Computed values

MoPt3 (Pmmm, orthorhombic) by the RPA on formation and cohesion (on PBEsol's orbitals) → formation energy by the RPA -0.29 eV per atom